HSE06 run on Ba2Ni2O5 in R-3m finished: calculated E_g^dir = 3.13 eV, density = 5.44 g/cm³, E_compound − E_competing phases = 106 meV per atom